Simulation summary

Task: estimate the HSE06-D3(BJ) on r2SCAN+rVV10 geometries result for an antiparallel bilayer of PtSe2 in AbC AcB stacking (sites lettered from the bottom, anions in capitals) (remark: not checked against measurements).
Answer: electrostatic potential difference (vacuum above minus vacuum below) 85.2 mV

Q: What does rev-vdW-DF2 give for a bilayer of MoSSe (S-Mo-Se from the bottom) on WSe2 in AbA AbA stacking (sites lettered from the bottom, anions in capitals, strained to a common lattice) (remark: not checked against measurements)?
A: The electrostatic potential difference (vacuum above minus vacuum below) is 652.2 mV.